First-principles data

Within PET-OMAD-S (machine-learned potential), V (space group Im-3m, No. 229) (ε_[111] = +1.5%, uniaxial) is found to have an energy relative to the unstrained cell of -0.133 meV/atom and a uniaxial stress, positive in tension of -0.216 GPa.
Within SevenNet-0 (machine-learned potential), NaCuHgHfSSe3 (space group P1) is found to have a volume of 27.5 Å³/atom.
TiTaSb (space group I4/mmm) was studied in SevenNet-0 (machine-learned potential) (remark: without LO-TO splitting), where its highest zone-center phonon frequency equals 191 cm-1.
TiSn2Se6 (space group C2/m) was studied in DFT (LDA), where its volume equals 23.9 Å³/atom.